{"compound": "cubic cadmium selenide(110) slab", "space_group": "F-43m", "system": "12.9-Å-thick slab", "method": "DFT (PBE)", "electron affinity (EA) [eV]": 4.34, "measured": "CdSe (hexagonal, P63mc): electron affinity 4.95 eV"}
{"compound": "B1 scandium nitride(001) slab", "system": "13.5-Å-thick slab", "method": "DFT (PBE)", "electron affinity (EA) [eV]": 3.55}
{"compound": "CdMnCl4", "space_group": "P2/m", "system": "sheet, 2 layers", "method": "r2SCAN+rVV10", "electron affinity (EA) [eV]": 3.86}
{"compound": "Y2CoAgBi2", "space_group": "R3m", "system": "(11-20) surface, 4.6 Å film", "method": "DFT (PBEsol)", "electron affinity (EA) [eV]": 3.49}
{"compound": "alumina", "system": "(0001) surface slab, roughly 11 Å in thickness, outermost Al sites occupied by In", "method": "HSE06@PBE", "electron affinity (EA) [eV]": 2.17}
{"compound": "rhombohedral ordered Mg₀.₂Zn₀.₈S(11-20) slab", "space_group": "R3m", "system": "3.9-Å-thick slab", "method": "DFT (PBEsol)", "electron affinity (EA) [eV]": 3.28}
{"compound": "hexagonal cadmium telluride(10-10) slab", "system": "8.1-Å-thick slab", "method": "DFT (PBE)", "electron affinity (EA) [eV]": 3.97, "measured": "CdTe (F-43m): electron affinity 4.2 eV"}
{"compound": "InGaSe2", "space_group": "P63mc", "system": "sheet, 2 layers", "method": "optB88-vdW", "remark": "doubtful", "electron affinity (EA) [eV]": 4.91}
{"compound": "tetragonal bismuth oxybromide", "system": "nanosheet, 3 ML", "method": "PBEsol+D3", "electron affinity (EA) [eV]": 4.94}
{"compound": "cubic thallium iodide(110) slab", "system": "5.9-Å-thick slab", "method": "DFT-LDA", "electron affinity (EA) [eV]": 3.91, "measured": "TlI (Cmcm): electron affinity 3 eV"}
{"compound": "monoclinic Al₂Ga₂P₃As(010) slab", "space_group": "Cm", "system": "5.9-Å-thick slab", "method": "HSE06@PBE", "electron affinity (EA) [eV]": 4.76}
{"compound": "orthorhombic AlAuSe₂", "space_group": "Pmn2₁", "system": "nanosheet, 2 ML", "method": "HSE06@PBE", "electron affinity (EA) [eV]": 4.01}